Computed values

bare β-Si3N4(0001), surface N atom (bonded to 2 Si, and to Al of the adsorbate; 0.4 Å below the adsorbate-free surface's top heavy atom; one of 3 alike) beside reacted AlCl3 (split into Al (on N) and 3 × Cl (on Si)), coverage 0.67 per nm²
functional: r2SCAN+rVV10
remark: the surface is metastable, as it has a lower form; other products may be lower
smallest bond length d(N–Si): 1.70 angstrom
N-Si bond length (max): 1.73 angstrom
distance from surface N to the bonded Al atom of the adsorbate: 1.91 angstrom